Computed values

Mn₃Ni₂Si (Fd3̄m) was studied in r²SCAN (remark: the magnetic order is undecided), where its maximum on-site magnetic moment equals 3.75 μB, its saturation magnetization equals 0.65 T, its absolute DOS spin polarization at E_F equals 15 % and its ferromagnetic stabilization energy relative to the lowest competing magnetic order equals -1 meV per magnetic atom.
Within r²SCAN+rVV10, Al₁₅GeTe₈S₁₆ (Cm) is found to have a shear modulus of 20 GPa and a modulus of elasticity in tension of 50 GPa.
BaIrSi (P4/nmm) was studied in r²SCAN, where its E_f equals -0.84 eV atom⁻¹.
HfTi3Ru4 (Im-3m) was studied in r²SCAN, where its net magnetic moment μ equals 0.00 μ_B/atom.